DFT results

Crystal; Symmetry; Case; Method; Remark; Isotropic ¹¹⁹Sn hyperfine coupling constant A_iso [MHz]; ¹¹⁹Sn dipolar hyperfine coupling T (A∥ = a_iso + 2T) [MHz]
rutile SnO2; P4_2/mnm; Y_Sn, charge +1, spin 1, about C2v symmetry, nucleus: Sn with 6 O at 1.99 to 2.16 Å, 2.16 Å from the atom with the most spin, mean of 2 alike; DD-PBE0 on HSE06 geometries; the isotropic part lacks core polarization; 57.1; 2.77